First-principles data

Task: estimate the AM05 result for triclinic Cd₄As₇P (space group P1, No. 1) (remark: doubtful: it includes the strain energy of another functional's geometry).
Answer: energy of mixing from CdP2 and CdAs2 in the Pna21 structure 9.572 meV/atom

Q: What does HSE give for triclinic Cd₄As₃P₅ (space group P1, No. 1)?
A: The energy of mixing from CdP2 and CdAs2 in the Pna21 structure is 20.85 meV/atom.